First-principles data

[LAK on r2SCAN geometries] a-InGaZnO4 obtained at a quenching rate of 3 K ps⁻¹, In atom (neighbours O at 2.08, 2.11, 2.21, 2.22, 2.26 and 2.58 Å; nearest metal Ga at 3.06 Å; 4.84 Å from the defect) at an O vacancy (charge +1; the missing O was bonded to 1 In, 1 Ga and 1 Zn; nearest metals In at 1.8 Å, Ga at 2.2 Å, Zn at 2.2 Å, Zn at 2.8 Å and Ga at 3.0 Å) (remark: a learned potential made the glass; it may ionize in a larger cell; this form is never the stable one in HSE06): local s spin magnetization inside the PAW sphere = 0.002 electrons, p-orbital spin population in the atom's PAW sphere = 0.000 electrons, d contribution to the atomic spin moment inside the PAW sphere = 0.000 electrons